## Y-substituted ZnO (P63mc, Zn-site dopant fraction 2.78%, dopant concentration 1.2×10²¹ cm⁻³), non-SOC calculation, ordered array of neutral impurities, host at its undoped r2SCAN lattice constants
LAK on r2SCAN geometries results
remark: the same calculation in HSE06 missed its lab check
theoretical change in E<sub>g</sub> with doping (host-like valence edge to host-like conduction edge): 0.047 eV

## gas-phase negative ion formation via e⁻ + MoBr₂(CO)₂ → MoBr(CO)₂ + Br⁻
ωB97M-V//ωB97X-D3(BJ) results
remark: not checked against measurements; a ground state's spin is unsure
thermodynamic threshold (T = 0 K): 0.10 eV

## lone Cu adatom on stepped Ir(111) at the B step (triangular microfacet)
transition-state theory on RPBE with r2SCAN+rVV10's prefactor results
remark: the same calculation in r2SCAN+rVV10 missed its lab check on barriers
terrace hopping rate per path at 25 °C: 9.4e+09 s⁻¹
terrace hopping rate per path at 100 °C: 2.8e+10 s⁻¹
terrace hopping rate per path at 250 °C: 9.8e+10 s⁻¹

## monoclinic hafnium dioxide in #14, Al–Al defect pair (Al<sub>Hf</sub>–Al<sub>Hf</sub>), charge 0, atom: O with 1 O at 1.48 Å, 1 Al at 1.86 Å and 1 Hf at 2.36 Å, 1.9 Å from the defect
DFT-r2SCAN results
ground-state partial charge on oxygen from Bader analysis: -0.81 e
Bader charge difference Δq of O (defective minus pristine crystal): 0.54 e

## gaseous RhBr4, name: rhodium tetrabromide
ωB97M-V//ωB97X-D3(BJ) results
remark: a ground state's spin is unsure
rhodium 4d content of the orbital containing the added electron in the relaxed negative ion: 59 %
bromine 4p content of the orbital containing the added electron in the relaxed negative ion: 41 %
r<sub>rms</sub> (added-electron orbital, anion at its optimized geometry): 1.9 Å

## wurtzite-structure AlN containing 25 at.% strontium and 25 at.% hafnium relative to total cations, zero stress, one Al<sub>24</sub>Sr<sub>12</sub>Hf<sub>12</sub>N<sub>48</sub> special quasirandom structure (SQS)
DFT-r2SCAN results
remark: not checked against measurements
lattice parameter a: 3.457 Å
cell parameter c: 5.283 Å

## 2H-MoSe<sub>2</sub> (P63/mmc) with a substitutional P_Se density of 6.7×10²⁰ cm⁻³ (2.08% of the Se sublattice), bulk layered crystal, periodic array of neutral dopants, at the undoped r2SCAN+rVV10 lattice, site symmetry 3m
r2SCAN+rVV10 results
remark: not checked against measurements
mean bond distance between the phosphorus atom and its first neighbours: 2.413 Å
displacement Δr of P relative to the host lattice site: 0.13 Å
⟨d<sub>NN</sub>⟩ of the replaced atom in the pure host: 2.530 Å

## the reaction CH4* → CH3* + H* on Rh(111) precovered with 4.0 CHC per nm², 1.01 nm² cell
rev-vdW-DF2 results
remark: this method missed its lab check on clean surfaces' barriers; the surface itself rearranges; the layer rearranges into a lower form than its reference
E<sub>a</sub> from the adsorbed reactant: 0.78 eV
reverse activation energy relative to the separately adsorbed products: 0.61 eV
saddle-point energy with respect to the gaseous reactant: 0.56 eV
ΔΔE_TS (covered − clean, each vs. gas phase): 0.08 eV